At the r2SCAN meta-GGA level, an O atom (bonded to 2 In and 2 Zn; 2.47 Å from the defect) at an O vacancy (charge +2; the missing O was bonded to 1 In and 3 Zn; nearest metals Zn at 2.1 Å, In at 2.2 Å, Zn at 2.7 Å, Zn at 2.8 Å and Ga at 3.3 Å) in a-InGaZnO4 (low density, 5.53 g/cc) (remark: such values missed their lab check; a learned potential made the glass) shows an electric quadrupole coupling constant C_Q of the O-17 nucleus of 3.37 MHz and an electric-field-gradient (EFG) asymmetry η of 0.54. According to rev-vdW-DF2//r²SCAN+rVV10, the etch step (*O)SnF3 + HF(g) + H2O(g) → *OH + H2O(g) + SnF4(g) (HF breaking the last Sn-O back bond, with H2O as the proton's relay; once the site has reacted with 2 HF; Sn in place of the reacting Si atom; the site also has a dative bond to *OH) on α-cristobalite SiO2(101) with 4.9 single silanols per nm² (1.63 nm² cell) (remark: r2SCAN+rVV10 missed its lab check on barriers; a barrierless path may exist; a higher saddle may lie on the way; a lower adsorbed state, with the proton already passed, may exist; a proton is already shared or passed in the adsorbed state; the saddle covers only a later part of the step) has a barrier height ΔE‡ above the adsorbed pre-reaction complex of 1.07 eV.